compound	case	functional	remark	shortest pseudocubic lattice parameter [Å]	intermediate edge length of the pseudocubic cell [Å]	longest pseudocubic axis [Å]
P42/nmc tetragonal ZrO2 containing 6.25% tin on the metal sites	on a (111) polar-phase template at -2% epitaxial strain, in its own energetically favored orientation, one Zr30Sn2O64 quasirandom configuration	r²SCAN	not checked against measurements; the tetragonal cell has distorted in this method	5.124	5.131	5.314
orthorhombic antipolar Hf0.5Zr0.5O2 (space group No. 61, Pbca) containing silicon on 6.25% and cerium on 6.25% of its cation sites	relaxed lattice parameters and positions (zero stress), one Hf14Zr14Si2Ce2O64 SQS, no configurational averaging	LDA	not checked against measurements	4.986	5.039	5.189
polar Pca2₁ orthorhombic ZrO2	lattice-matched to the polar phase's (011) plane under 0% biaxial strain, in its own preferred orientation by energy	LDA	not checked against measurements	5.016	5.030	5.213
P42/nmc tetragonal Hf0.5Zr0.5O2 containing 9.38% scandium and 9.38% phosphorus on the metal sites	relaxed lattice parameters and positions (zero stress), one Hf13Zr13Sc3P3O64 SQS, no configurational averaging	r²SCAN	not checked against measurements; the tetragonal cell is distorted, and is tetragonal only on average	5.037	5.124	5.189
Y-doped antipolar orthorhombic Pbca HfO2 with 12.5% Y on the cation sites and 3.12% charge-compensating O vacancies on the O sites	on a (001) polar-phase template at -2% epitaxial strain, in its own energetically favored orientation, one Hf28Y4O62 quasirandom configuration	r2SCAN+rVV10	not checked against measurements	4.956	5.139	5.269
tetragonal (P42/nmc) phase of HfO2 doped with K on 6.25% of cation sites, with 4.69% of the O sites vacant for charge compensation	relaxed lattice parameters and positions (zero stress), one Hf30K2O61 SQS, no configurational averaging	r2SCAN+rVV10	not checked against measurements; the tetragonal cell is distorted, and is tetragonal only on average	5.096	5.100	5.141
antipolar o-Hf0.5Zr0.5O2 (Pbca) with Sn substituted at 6.25% of the cation sites	on a (111) polar-phase template at -2% epitaxial strain, in its own energetically favored orientation, one Hf15Zr15Sn2O64 quasirandom configuration	r²SCAN	not checked against measurements	4.993	5.046	5.215
P42/nmc La:HfO2 (12.5% La on the cation sublattice, 3.12% compensating V_O on the O sublattice, dopants filling adjacent (010) cation planes in sequence, indexed in the polar-phase cell)	no external stress, supercell composition Hf28La4O62	HSE06	not checked against measurements; the tetragonal cell is distorted, and is tetragonal only on average	5.142	5.166	5.178